First-principles data

formula, symmetry, case, method, remark, result, experiment
ScInN₂, "P3̄m1, no. 164", -, LDA, doubtful: it includes the strain energy of another functional's geometry, formation energy from the elements -1.20 eV atom⁻¹, -
La₄Mn₃FeSi₄, "Pmm2, no. 25", (001)-plane biaxial strain: -3%, LAK, doubtful, density of states within about 0.4 eV of the Fermi energy 0.561 states/eV per atom; spin polarization near the Fermi level -34.49 %; maximum local spin moment 2.957 Bohr magnetons, -
CrMoO₆, -, sheet, LDA, doubtful, CBM depth below vacuum 7.20 eV, -
NaLiTa2S6, Cmmm, -, PBEsol, -, formation energy from the elements -0.93 eV atom⁻¹, -
ZnGeN2, R3m, +1.5% shear strain between [11-20] and [1-100], SevenNet-l3i5 (machine-learned potential), -, lowest zone-centre optic mode frequency (negative when imaginary) 120.5 cm-1, -
ScB₅N₆, "Amm2, no. 38", with the lattice vectors of AlB₅N₆, PBE+D3(BJ), doubtful, hole effective mass (harmonic mean over directions) 1.142 m_0, -
SnReS₂Se₂, "P6̄m2, no. 187", -, PBEsol, -, density of states within about 0.2 eV of the Fermi energy 0.486 states/eV per atom, -
BaAlGeH, "P3m1, no. 156", "ε_[0001] = -2.25%, uniaxial", GW (G0W0 from PBE), -, calculated VBM–CBM gap 0.93 eV, -
Ba₂PbSn₃O₉, "P4/mmm, no. 123", 7.5 GPa, r2SCAN, -, lattice constant a 4.061 angstrom; lattice parameter c 12.18 angstrom; theoretical density 8.119 g/cm^3; mean nearest-neighbour distance 2.194 angstrom; shortest Ba–X distance (X in the first shell) 2.872 angstrom; longest center-to-vertex distance in the Ba coordination polyhedron 2.884 angstrom, -
bismuth orthophosphate, "Cmcm, no. 63", "+2.25% equibiaxial strain in (010), other strain components zero", PET-OMat-S (machine-learned potential), -, E(ε) − E(0) 8.092 meV atom⁻¹; average in-plane stress (σxx + σyy)/2 (tensile > 0) 3.879 GPa, -
lithium selenoindate, "Pna2₁, no. 33", -, WC, -, volume per atom 26.3 Å3/atom, -
SnGeSe₄, "P3̄m1, no. 164", -, PBE+D3(BJ), without LO-TO splitting, ω_max(Γ) 271 cm-1, -
Rb₂PtS₂, "Immm, no. 71", "ε_[100] = -3.6%, uniaxial", r2SCAN, -, conduction-band effective mass 0.70 m_0, -
Li2Si2O5, Ccc2, -, HSE06@PBE, -, calculated VBM–CBM gap 6.97 eV, -
cubic gallium mononitride, -, -, PBE, -, bulk elastic modulus 171 GPa, "GaN (wurtzite, P63mc): bulk modulus = 207 GPa (single crystal, X-ray diffraction)"
Pt₃Ni₄Ge₃Si, "P3m1, no. 156", (0001)-plane biaxial strain: +1.6%, PBEsol, -, volume per atom 14.0 Å3/atom, -
B2 NiZn, -, -, PBE, -, theoretical density 8.497 g/cm^3; mean nearest-neighbour distance 2.507 angstrom; lattice constant a 2.894 angstrom; average Ni-site bond length (8 nearest neighbors) 2.507 angstrom, a = 2.91 Å (CsCl type)
GaScO₃, "P3m1, no. 156", -, LDA, -, calculated VBM–CBM gap 1.65 eV, -
MoSSe, -, sheet, PBE, -, mean nearest-neighbour distance 2.452 angstrom; separation of the outermost nuclei along the surface normal 3.420 angstrom; lattice constant a 3.251 angstrom; lattice constant b 16.87 angstrom; average Mo-site bond length (6 nearest neighbors) 2.478 angstrom, -
strontium orthovanadate, "R3̄m, no. 166", "ε_[0001] = +2.4%, uniaxial", LDA, -, direction-averaged optical dielectric constant 3.918; n∞ (orientational average) 1.980; double refraction (ne − no) 0.008, -
tungsten(IV) sulfide, -, "sheet, isotropic in-plane strain of +1.5%", r2SCAN, -, ionization potential (IP) 5.80 eV, -
Mo3VTe8, P-6m2, +3% biaxial strain in the (0001) plane, rev-vdW-DF2, -, volume per atom 26.3 Å3/atom, -
NiCu₄, "R3̄m, no. 166", -, r2SCAN, -, formation energy from the elements 0.01 eV atom⁻¹, -
TiTaCo6, P4/mmm, +2.4% uniaxial strain along [100], PBEsol, -, calculated VBM–CBM gap 0.00 eV, -